Formula  Space group  Method  Cell volume per atom [A^3/atom]
Mo$_{2}$Ru  P$\bar{3}$m1  HSE12  14.7